Computed values

Q: What does r²SCAN give for a (01-12) slab of rhombohedral Ni3C (terminated by Ni over Ni and C)?
A: The vacuum work function is 4.5 eV.

Task: estimate the r²SCAN result for a (001) slab of B2 Mg2 Mn1 Rh5 (space group P4/mbm) (terminated by Mg2B2 (out of Mg2MnB2) over 5 Rh).
Answer: vacuum work function 3.3 eV

Task: estimate the r²SCAN result for a (011) slab of C3 Ta2 Ti1 (space group Immm) (terminated by C over Ta, C and Ta).
Answer: vacuum work function 5.3 eV

Q: What does r²SCAN give for the (10-10) surface of NiIr2F9 (space group P321) (ending in NiF over F)?
A: The vacuum work function is 7.3 eV.

Q: What does r2SCAN+rVV10 give for the (110) surface of Ca11Bi10 (space group I4/mmm) (ending in half a plane of Bi over 2 Bi and Ca4Bi2)?
A: The vacuum work function is 4.5 eV.

Q: What does r²SCAN give for a (101) slab of ordered ScTiSb0.5As0.5 (space group I4mm) (terminated by Sc over As)?
A: The vacuum work function is 3.0 eV.

Q: What does r²SCAN give for a (110) slab of T1-Mo5Si3 (terminated by 2 Si over 2 Mo)?
A: The vacuum work function is 4.8 eV.

Task: estimate the r²SCAN result for a (010) slab of Co2 In1 Y2 (space group Cmmm) (terminated by In over Y).
Answer: vacuum work function 4.3 eV

Task: estimate the r²SCAN result for a (001) slab of Ag1 Ti1 Zr2 (space group P4/mmm) (terminated by Zr over Ti).
Answer: vacuum work function 3.8 eV

Q: What does r²SCAN give for the (111) surface of UMn2 (space group Fd-3m) (ending in U over Mn)?
A: The vacuum work function is 3.7 eV.

Task: estimate the r²SCAN result for the (001) surface of ThZn4 (space group I4/mmm) (ending in Zn over 2 Zn).
Answer: vacuum work function 4.2 eV

Q: What does r²SCAN give for the (001) surface of Hf2Pd2InBi (space group I-42d) (ending in Hf2InBi over 2 Pd)?
A: The vacuum work function is 3.8 eV.